Calculated properties

r²SCAN+rVV10 run on hydroxyl-terminated monoclinic HfO2(-111) with 2.3 terminal and 2.3 bridged OH per nm², band of the bend of OH bonded to two Hf (the 4th highest in wavenumber of 4 such; one mode per cell) at the reacting site after the step O-H* + SiMe3(NMe2) → O-SiMe3* + HNMe2, lateral cell size 1.3 nm² (remark: not checked against measurements; the product may have lower forms) finished: absolute IR intensity A per cell (E-field perpendicular to the surface) = 32 km/mol
GGA-PBEsol run on hydroxylated (111) facet of bixbyite-structured In2O3 with 3.4 bridged OH groups/nm², band of the antisymmetric Mo-O stretch of O bonded to In and Mo (2 modes per cell) at the reacting site after the step O-H* + MoO2Cl2 → O-MoO2Cl* + HCl, lateral cell size 1.8 nm² (remark: not checked against measurements; noisy force constants; the product may have lower forms) finished: absolute IR intensity A per cell (E-field perpendicular to the surface) = 4.4 km/mol
r²SCAN+rVV10 run on amorphous SiO2 with 4.1 OH per nm², band of the Si-H stretch of SiH3 bonded to O (the higher in wavenumber of 2 such; 2 modes per cell) at the reacting site after the step O-H* + SiH3(NiPr2) → O-SiH3* + HNiPr2, 1.5 nm² cell (remark: not checked against measurements; one small patch, and a learned potential made the glass; the product may have lower forms) finished: absolute IR intensity A per cell (E-field perpendicular to the surface) = 63 km/mol
GGA-PBEsol run on Si(100)-(2×1):H with one H bonded to each Si of every dimer, band of the bend of SiH bonded to three Si (2 modes per cell) at the reacting site before the step Si-H* + BCl3 → Si-BCl2* + HCl, lateral cell size 1.2 nm² (remark: not checked against measurements; rough, from few k-points) finished: in-plane IR intensity per cell (x + y) = 580 km/mol
r²SCAN+rVV10 run on β-Si3N4(0001) with 6.0 NH2 and 6.0 NH per nm², band of the antisymmetric N-H stretch of hydrogen-bonded NH2 bonded to Si (one mode per cell) at the reacting site after the step N-H* + Hf(MeCp)2Me(OMe) → N-Hf(MeCp)2(OMe)* + CH4, 1.5 nm² cell (remark: not checked against measurements; the product may have lower forms) finished: absolute IR intensity A per cell (E-field perpendicular to the surface) = 1.9 km/mol
r²SCAN+rVV10 run on hydroxylated α-Al2O3(0001) surface with 15.3 bridging OH groups per nm², band of the O-H stretch of weakly hydrogen-bonded OH bonded to two Al (2 modes per cell) at the reacting site after the step O-H* + O-MoF5* → (O)2MoF4* + HF (earlier: MoF6 binds at O-H and loses F as HF), lateral cell size 1.4 nm² (remark: not checked against measurements; the product may have lower forms) finished: absolute IR intensity A per cell (E-field perpendicular to the surface) = 39 km/mol
rev-vdW-DF2 run on AlN(10-10), with one NH2 on each top Al and one H on each top N, band of the N-H stretch of weakly hydrogen-bonded NH bonded to three Al (6 modes per cell), 0.9 nm² cell (remark: not checked against measurements) finished: absolute IR intensity A per cell (E-field perpendicular to the surface) = 110 km/mol
r²SCAN+rVV10 run on 2×1-reconstructed (100) face of germanium with each row consisting of identically oriented OH–Ge–Ge–H dimers, band of the bend of GeH bonded to three Ge (6 modes per cell) at the reacting site before the step O-H* + HfCl4 → O-HfCl3* + HCl, lateral cell size 1.3 nm² (remark: not checked against measurements; this method's intensities are noisy on Si and Ge, and weak ones by twofold or more) finished: absolute IR intensity A per cell (E-field perpendicular to the surface) = 1.4 km/mol
GGA-PBEsol run on hydroxylated wz-ZnO(0001) with 5.6 OH per nm² in bridging positions, band of the bend of OH bonded to Mo and Zn (the higher in wavenumber of 2 such; one mode per cell) at the reacting site after the step O-H* + MoO2Cl2 → O-MoO2Cl* + HCl, lateral cell size 1.1 nm² (remark: not checked against measurements; the slab has an unscreened polarization field; the product may have lower forms) finished: absolute IR intensity A per cell (E-field perpendicular to the surface) = 19 km/mol